First-principles data

## bare Mo(110), reaction Mo(CO)6 → Mo(CO)5* + CO* at a full inhibitor layer of pyridine (bound by pyridine → C5H4N* + ½ H2; 4.6 per nm²), less one molecule per cell,, 1.54 nm² cell
r2SCAN+rVV10 results
shorter reacting Mo-C distance at the transition state: 2.04 Å
longer reacting Mo-C distance at the transition state: 2.78 Å
d(Mo–Mo) of the reacting atoms at the TS: 2.88 Å

## amorphous InGaZnO4 (cooled at 270 K/ps), In atom (with a share of the trapped electrons; neighbours O at 2.08, 2.14, 2.26, 2.31 and 2.51 Å; nearest metal Zn at 2.89 Å; 1.88 Å from the defect) at an O vacancy (charge 0; the missing O was bonded to 2 In and 2 Zn; nearest metals Zn at 1.5 Å, Zn at 1.9 Å, In at 1.9 Å, In at 2.4 Å and Ga at 3.5 Å)
HSE06 ΔSCF on r2SCAN geometries results
remark: not checked against measurements; a learned potential made the glass
core-electron binding energy shift ΔCEBE of In 3d from the In mean in the defect-free film: -0.54 eV

## amorphous SiO2 with a free OH density of 1.4 nm⁻², etch step (*O)3Si(OH) + HF(g) → (*O)2SiF(OH) + *OH (HF breaking the Si-O back bond), reacting Si initially has O nearest neighbors at 1.62, 1.64, 1.64 and 1.66 Å and loses its bond to the one at 1.64 Å, 1.45 nm² cell
transition-state theory on RPBE//r2SCAN+rVV10 results
remark: r2SCAN+rVV10 missed its lab check on barriers; a lower adsorbed state, with the proton already passed, may exist; one patch of a glass that a learned potential made; one site of one small amorphous model; the surface is metastable, as it has a lower form
log10 of the rate constant in s⁻¹ for passage from the adsorbed state through the TS at 25 °C: -8.6

## reaction Ru(acac)3(g) + 9 Zn(C2H5)2(g) → Ru(s) + 9 Zn(g) + 45/2 C2H4(g) + 6 CO(g) + 21/2 H2(g), acac: acetylacetonate
rev-vdW-DF2 results
remark: this method missed its lab check, putting depositions too far uphill
reaction energy from total electronic energies: 28.63 eV
free energy of reaction, ΔGr, at 200 °C and a partial pressure of 1 bar for each gas: 0.78 eV
free energy of reaction, ΔGr, at 300 °C and a partial pressure of 1 bar for each gas: -4.27 eV
free energy of reaction, ΔGr, at 400 °C and a partial pressure of 1 bar for each gas: -9.28 eV

## polar o-phase (Pca21) HfO2 (001) film with 4 layers of metal ions and vacuum on both sides, bulk P ∥ c, clean slab, +/− faces set by P as cut
r2SCAN on r2SCAN+rVV10 geometries results
remark: not checked against measurements
parent-crystal ΔE vs. bulk monoclinic (P21/c): 61.7 meV per cation

## silicon (100) surface in the 2×1 reconstruction with one chlorine atom bonded to each dimer atom, N atom (in C4H12N2Sn; bonded to 2 C and Sn; N-C 1.45 Å, N-Sn 2.02 Å) of reacted Sn(NMe2)4 (split into C4H12Cl2N2Sn (with Cl2 from the slab, with no bond to the surface) and 2 × C2H6N (on Si)), adsorbed at a surface density of 0.85 × 10¹⁴ per cm²
HSE06 ΔSCF on r2SCAN+rVV10 geometries results
remark: not checked against measurements; other products may be lower
nitrogen 1s binding energy minus that of nitrogen bonded to 2 carbon atoms and one tin atom in gaseous Sn(NMe2)4: -0.02 eV